Computed values

According to DFT (r2SCAN), Th3C2Cl (space group P63/mmc) has a calculated density of 9.79 g/cc, a decomposition energy ΔEd (compound minus competing phases) of 3 meV atom⁻¹, a cohesive energy Ec of 6.62 eV per atom and a density of states at the Fermi level of 0.59 per eV per atom.
According to r2SCAN+U, MgO₄Ti₂ (space group #76) has a calculated density of 3.90 g/cc and a decomposition energy ΔEd (compound minus competing phases) of -13 meV atom⁻¹. As measured, MgO4Ti2 (spinel, Fd-3m) has a density of 4.05 g/cm³ (pycnometry).
At the r2SCAN+rVV10 level, N₆WZr₃ (space group #45) shows a calculated density of 7.16 g/cc, a decomposition energy ΔEd (compound minus competing phases) of 24 meV atom⁻¹ and a cohesive energy Ec of 6.96 eV per atom.
At the DFT (r2SCAN) level, Cl₂HSc₂ (space group #12) shows a calculated density of 2.81 g/cc, a decomposition energy ΔEd (compound minus competing phases) of 1 meV atom⁻¹, a cohesive energy Ec of 4.20 eV per atom and a density of states at the Fermi level of 0.35 per eV per atom.
At the DFT (r2SCAN) level, AsBePSi (space group #24) shows a calculated density of 3.34 g/cc, a decomposition energy ΔEd (compound minus competing phases) of 8 meV atom⁻¹ and a cohesive energy Ec of 4.05 eV per atom.
At the r2SCAN+rVV10 level, TaRu2 (space group Pnma) shows a calculated density of 14.23 g/cc, a decomposition energy ΔEd (compound minus competing phases) of 41 meV atom⁻¹, a cohesive energy Ec of 7.55 eV per atom and a density of states at the Fermi level of 0.61 per eV per atom.
At the DFT (r2SCAN) level, Ti2Si3 (space group Fmmm) shows a calculated density of 4.08 g/cc, a decomposition energy ΔEd (compound minus competing phases) of 98 meV atom⁻¹, a cohesive energy Ec of 5.22 eV per atom and a density of states at the Fermi level of 0.21 per eV per atom.
At the DFT (r2SCAN) level, Al₃Ge₃Y (space group #186) shows a calculated density of 4.25 g/cc, a decomposition energy ΔEd (compound minus competing phases) of -5 meV atom⁻¹, a cohesive energy Ec of 4.14 eV per atom and a density of states at the Fermi level of 0.15 per eV per atom.